Compound & Space group & System & Functional & Remark & ΔHf [eV per atom] \\
\hline
Hg3ZnSeSTe2 & P3m1, trigonal & m/n superlattice, m = 3, n = 3 & DFT (r2SCAN) & - & -0.28 \\
ZnCdAs4 & P2221, orthorhombic & m/n superlattice, m = 2, n = 2 & PET-MAD-S 1.6+D3(BJ) (machine-learned potential) & - & -0.12 \\
Ti3V3MoFe & R3, rhombohedral & m/n superlattice, m = 1, n = 1 & DFT (r2SCAN) & - & 0.09 \\
Fe2NiGa & F-43m, cubic & - & MS-PBEl & - & -0.26 \\
AuF2 & Immm, orthorhombic & - & PBEsol+D3 & doubtful: it includes the strain energy of another functional's geometry & -0.67 \\
CaBi2O4 & C2/m, monoclinic & - & DFT (PBEsol) & - & -1.81 \\
BaLiCuO2 & Imma, orthorhombic & m/n superlattice, m = 1, n = 1 & PBEsol+D3 & doubtful: it includes the strain energy of another functional's geometry & -1.66 \\
HfTiW4N2 & P4mm, tetragonal & m/n superlattice, m = 1, n = 1 & DFT (PBEsol) & - & -0.83 \\